We ran r2SCAN+rVV10 on a zero-bias junction of w-Ga0.67Sc0.33N(0001) with Hf-terminated HfN(111) on both sides (8 cation planes thick, ordered alloy with zigzag chains of the rarer cation, rock-salt HfN strained to fit the film, single domain, at the interface that the polarization points away from) (remark: not checked against measurements; an interface reacted) and found that its 2D density of N(film)···Hf(electrode) close contacts is 31.7 per nm², its minimum N(film)–Hf(electrode) interatomic distance d_min is 2.11 Å, its ⟨d⟩ of N(film)–Hf(electrode) contacts is 2.16 Å, its 2D density of Ga(film)···Hf(electrode) close contacts is 7.0 per nm², its minimum Ga(film)–Hf(electrode) interatomic distance d_min is 3.06 Å and its ⟨d⟩ of Ga(film)–Hf(electrode) contacts is 3.09 Å.